Simulation summary

Calculations on cubic TaTiBa₂O₆ in Fm3̄m, no. 225 (P = 3 GPa) with PBEsol+DMFT yield a largest lasting moment of a d shell in the paramagnet of 0.326 μB, a largest instantaneous moment of a d shell of 1.304 μB and a mass enhancement of the quasiparticles of 1.517. With PBEsol+DMFT, we obtain for hexagonal MoW₄TaN₆ in P6̄m2, no. 187 (-1.5% (112̄0) biaxial strain) a largest lasting moment of a d shell in the paramagnet of 0.125 μB, a largest instantaneous moment of a d shell of 1.721 μB and a mass enhancement of the quasiparticles of 1.032.